Simulation summary

Calculations on a short-circuited TiN(111)/Al0.67Sc0.33N(0001)/TiN(111) capacitor with a wurtzite film and Ti-terminated electrodes (8 cation planes thick, ordered alloy with zigzag chains of the rarer cation, rock-salt TiN strained to fit the film, single domain, with Ga in place of all the outermost cations at its top interface, polarized away from the top interface, at the interface that the polarization points toward) with r2SCAN+rVV10 (remark: not checked against measurements; the electrode is strained by up to 5.6%; an interface reacted) yield a distance between the film's outermost cation plane and the first electrode plane of 2.62 Å, a rumpling of the electrode's first atomic plane of 0.20 Å, a Q_Bader/A of the electrode's nearer half of -0.18 e/nm², a mean QTAIM charge of the outermost N atoms in the film of -2.24 e and a Δz_max of the film's N beyond its outermost cations of -0.55 Å.

With r2SCAN+rVV10, we obtain for (001)-oriented polar orthorhombic ZrO2 (space group Pca2_1) between short-circuited (110)-oriented tungsten electrodes (8 cation planes thick, bcc W strained to fit the film, abrupt single-domain model, polarization counted from cubic fluorite, with 1/2 O removed for each outermost cation at its top interface, polarized away from the top interface, at the interface that the polarization points toward) (remark: not checked against measurements) a distance between the film's outermost cation plane and the first electrode plane of 2.55 Å, a rumpling of the electrode's first atomic plane of 0.34 Å, a Q_Bader/A of the electrode's nearer half of -0.05 e/nm², a mean QTAIM charge of the outermost O atoms in the film of -1.26 e and a Δz_max of the film's O beyond its outermost cations of 0.91 Å.

Calculations on a short-circuited NbN(111)/Al0.86B0.14N(0001)/NbN(111) capacitor with a wurtzite film and Nb-terminated electrodes (8 cation planes thick, ordered alloy with zigzag chains of the rarer cation, rock-salt NbN strained to fit the film, single domain, at the interface that the polarization points toward) with r2SCAN+rVV10 (remark: not checked against measurements; an electrode reconstructed; an interface reacted; the film reconstructed here) yield a distance between the film's outermost cation plane and the first electrode plane of 2.63 Å, a rumpling of the electrode's first atomic plane of 0.40 Å, a Q_Bader/A of the electrode's nearer half of -1.17 e/nm², a mean QTAIM charge of the outermost N atoms in the film of -2.32 e and a Δz_max of the film's N beyond its outermost cations of 1.24 Å.

Calculations on (001)-oriented polar orthorhombic Hf0.5Zr0.5O2 (space group Pca2_1) between short-circuited oxygen-terminated IrO2(100) electrodes (8 cation planes thick, ordered alloy, rutile IrO2 strained to fit the film, abrupt single-domain model, polarization counted from cubic fluorite, with 1/2 N added for each outermost cation at its top interface, polarized toward the top interface, at the interface that the polarization points away from) with r2SCAN+rVV10 (remark: not checked against measurements; the film reconstructed here) yield a distance between the film's outermost cation plane and the first electrode plane of 1.77 Å, a rumpling of the electrode's first atomic plane of 0.40 Å, a Q_Bader/A of the electrode's nearer half of -0.41 e/nm², a mean QTAIM charge of the outermost O atoms in the film of -1.06 e and a Δz_max of the film's O beyond its outermost cations of 1.56 Å.

With r2SCAN+rVV10, we obtain for a short-circuited RuAl(110)/Hf0.5Zr0.5O2(001)/RuAl(110) capacitor with a ferroelectric Pca2_1 film (8 cation planes thick, ordered alloy, CsCl-type RuAl strained to fit the film, abrupt single-domain model, polarization counted from cubic fluorite, with 1/2 O removed and 1/2 N added for each outermost cation at its top interface, polarized away from the top interface, at the interface that the polarization points away from) (remark: not checked against measurements) a distance between the film's outermost cation plane and the first electrode plane of 2.74 Å, a rumpling of the electrode's first atomic plane of 0.32 Å, a Q_Bader/A of the electrode's nearer half of 5.11 e/nm², a mean QTAIM charge of the outermost N atoms in the film of -1.61 e, a mean QTAIM charge of the outermost O atoms in the film of -1.44 e and a Δz_max of the film's N beyond its outermost cations of 1.66 Å.

Calculations on a wurtzite-phase AlN(0001) film with top and bottom HfN(110) electrodes shorted together (8 cation planes thick, rock-salt HfN strained to fit the film, abrupt single-domain model, at the interface that the polarization points toward) with r2SCAN+rVV10 (remark: not checked against measurements; the film reconstructed here) yield a distance between the film's outermost cation plane and the first electrode plane of 2.18 Å, a rumpling of the electrode's first atomic plane of 0.32 Å, a Q_Bader/A of the electrode's nearer half of -1.80 e/nm², a mean QTAIM charge of the outermost N atoms in the film of -2.39 e and a Δz_max of the film's N beyond its outermost cations of 0.50 Å.

Calculations on a shorted capacitor of polar (Pca21) HfO2 (001) between Ti-ended TiN(111) electrodes (8 cation planes thick, rock-salt TiN strained to fit the film, abrupt single-domain model, polarization counted from cubic fluorite, with 1 O removed for each outermost cation at its top interface, polarized away from the top interface, at the interface that the polarization points away from) with r2SCAN+rVV10 (remark: not checked against measurements) yield a distance between the film's outermost cation plane and the first electrode plane of 2.69 Å, a rumpling of the electrode's first atomic plane of 0.04 Å and a Q_Bader/A of the electrode's nearer half of 0.54 e/nm².

Calculations on a metal–ferroelectric–metal stack (P4mm KNbO3 (001) film, CoAl (001) electrodes with Co termination, short-circuited) (16 cation planes thick, ending in NbO2 below and KO above, CsCl-type CoAl strained to fit the film, abrupt single-domain model, polarized toward the top interface, at the interface that the polarization points toward) with r2SCAN+rVV10 (remark: not checked against measurements) yield a distance between the film's outermost cation plane and the first electrode plane of 2.26 Å, a rumpling of the electrode's first atomic plane of 0.24 Å, a Q_Bader/A of the electrode's nearer half of 0.91 e/nm², a mean QTAIM charge of the outermost O atoms in the film of -1.16 e and a Δz_max of the film's O beyond its outermost cations of 0.21 Å.

Calculations on a short-circuited Ru(0001)/wurtzite AlN(0001)/Ru(0001) capacitor (8 cation planes thick, hcp Ru strained to fit the film, abrupt single-domain model, with 1/3 N removed for each outermost cation at its top interface, polarized away from the top interface, at the interface that the polarization points away from) with r2SCAN+rVV10 (remark: not checked against measurements) yield a distance between the film's outermost cation plane and the first electrode plane of 2.26 Å, a rumpling of the electrode's first atomic plane of 0.42 Å, a Q_Bader/A of the electrode's nearer half of -3.83 e/nm², a mean QTAIM charge of the outermost N atoms in the film of -2.02 e and a Δz_max of the film's N beyond its outermost cations of 0.52 Å.

Calculations on an MFM capacitor at 0 V (ferroelectric: Pca21 Hf0.5Zr0.5O2 (111), both electrodes: Rh (111)) (6 cation planes thick, ordered alloy, fcc Rh strained to fit the film, abrupt single-domain model, polarization counted from cubic fluorite, with 1/2 O removed and 1/2 F added for each outermost cation at its top interface, polarized away from the top interface, at the interface that the polarization points away from) with r2SCAN+rVV10 (remark: not checked against measurements) yield a distance between the film's outermost cation plane and the first electrode plane of 2.90 Å, a rumpling of the electrode's first atomic plane of 0.21 Å, a Q_Bader/A of the electrode's nearer half of -0.72 e/nm², a mean QTAIM charge of the outermost F atoms in the film of -0.79 e, a mean QTAIM charge of the outermost O atoms in the film of -1.25 e and a Δz_max of the film's F beyond its outermost cations of 0.95 Å.

Calculations on a shorted capacitor of tetragonal (P4mm) PbZr0.5Ti0.5O3 (001) between Ru(0001) electrodes (11 cation planes thick, ending in PbO, ordered alloy, hcp Ru strained to fit the film, single domain, at the interface that the polarization points toward) with r2SCAN+rVV10 (remark: not checked against measurements; an interface reacted) yield a distance between the film's outermost cation plane and the first electrode plane of 2.63 Å, a rumpling of the electrode's first atomic plane of 0.07 Å, a Q_Bader/A of the electrode's nearer half of -1.05 e/nm², a mean QTAIM charge of the outermost O atoms in the film of -1.19 e and a Δz_max of the film's O beyond its outermost cations of -0.55 Å.

Calculations on a shorted capacitor of polar (Pca21) Hf0.5Zr0.5O2 (111) between Ru(0001) electrodes (6 cation planes thick, ordered alloy, hcp Ru strained to fit the film, single domain, polarization counted from cubic fluorite, with Ga in place of all the outermost cations and 1/2 O removed for each outermost cation at its top interface, polarized away from the top interface, at the interface that the polarization points toward) with r2SCAN+rVV10 (remark: not checked against measurements) yield a distance between the film's outermost cation plane and the first electrode plane of 2.82 Å, a rumpling of the electrode's first atomic plane of 0.15 Å, a Q_Bader/A of the electrode's nearer half of -0.65 e/nm², a mean QTAIM charge of the outermost O atoms in the film of -1.27 e and a Δz_max of the film's O beyond its outermost cations of 0.81 Å.

With r2SCAN+rVV10, we obtain for a shorted capacitor of polar (Pca21) Hf0.5Zr0.5O2 (111) between Pt(111) electrodes (6 cation planes thick, ordered alloy, fcc Pt strained to fit the film, abrupt single-domain model, polarization counted from cubic fluorite, with Al in place of all the outermost cations and 1/2 O removed for each outermost cation at its top interface, polarized toward the top interface, at the interface that the polarization points away from) (remark: not checked against measurements; an electrode reconstructed) a distance between the film's outermost cation plane and the first electrode plane of 3.03 Å, a rumpling of the electrode's first atomic plane of 0.15 Å, a Q_Bader/A of the electrode's nearer half of 0.54 e/nm², a mean QTAIM charge of the outermost O atoms in the film of -1.20 e and a Δz_max of the film's O beyond its outermost cations of 1.10 Å.

Calculations on a short-circuited capacitor of tetragonal P4mm PbTiO3(001) with VN(001) electrodes (16 cation planes thick, ending in TiO2 below and PbO above, rock-salt VN strained to fit the film, abrupt single-domain model, polarized toward the top interface, at the interface that the polarization points toward) with r2SCAN+rVV10 (remark: not checked against measurements; the electrode is strained by up to 5.3%) yield a distance between the film's outermost cation plane and the first electrode plane of 2.74 Å, a rumpling of the electrode's first atomic plane of 0.35 Å, a Q_Bader/A of the electrode's nearer half of 0.67 e/nm², a mean QTAIM charge of the outermost O atoms in the film of -1.18 e and a Δz_max of the film's O beyond its outermost cations of -0.32 Å.

With r2SCAN+rVV10, we obtain for a metal–ferroelectric–metal stack (P4mm PbZr0.5Ti0.5O3 (001) film, RhAl (001) electrodes with Rh termination, short-circuited) (17 cation planes thick, ending in PbO, ordered alloy, CsCl-type RhAl strained to fit the film, abrupt single-domain model, at the interface that the polarization points toward) (remark: not checked against measurements; the electrode is strained by up to 5.2%) a distance between the film's outermost cation plane and the first electrode plane of 2.50 Å, a rumpling of the electrode's first atomic plane of 0.15 Å, a Q_Bader/A of the electrode's nearer half of -1.13 e/nm², a mean QTAIM charge of the outermost O atoms in the film of -1.21 e and a Δz_max of the film's O beyond its outermost cations of -0.14 Å.

With r2SCAN+rVV10, we obtain for (001)-oriented polar orthorhombic HfO2 (space group Pca2_1) between short-circuited (0001)-oriented zirconium electrodes (8 cation planes thick, hcp Zr strained to fit the film, abrupt single-domain model, polarization counted from cubic fluorite, at the interface that the polarization points toward) (remark: not checked against measurements; the electrode is strained by up to 7.1%; an electrode reconstructed) a distance between the film's outermost cation plane and the first electrode plane of 2.72 Å, a rumpling of the electrode's first atomic plane of 1.40 Å, a Q_Bader/A of the electrode's nearer half of 4.93 e/nm², a mean QTAIM charge of the outermost O atoms in the film of -1.37 e and a Δz_max of the film's O beyond its outermost cations of 1.61 Å.

With r2SCAN+rVV10, we obtain for a wurtzite Ga0.67Sc0.33N(0001) capacitor with short-circuited Cu(111) electrodes (thickness 8 cation planes, ordered alloy with the minority cation in zigzag chains, fcc Cu at the film's in-plane lattice, abrupt-interface single-domain model, at the interface carrying the positive bound charge (P pointing toward it)) (remark: not checked against measurements) a distance between the film's outermost cation plane and the first electrode plane of 2.39 Å, a rumpling of the electrode's first atomic plane of 0.38 Å, a Q_Bader/A of the electrode's nearer half of -2.21 e/nm², a mean QTAIM charge of the outermost N atoms in the film of -1.64 e and a Δz_max of the film's N beyond its outermost cations of -0.62 Å.